Simulation summary

With DFT (PBEsol), we obtain for copper replacing tantalum at the 71-degree mixed (1/2)⟨111⟩ dislocation in Ta (tantalum) [Im-3m, No. 229] (1/2⟨111⟩(110) slip system, dislocation line along ⟨111⟩, one defect every 8.5 Å along the dislocation) a nearest-neighbor distance of Cu in the bulk of 2.82 angstrom and a Löwdin partial charge of Cu in bulk material of 0.68 e.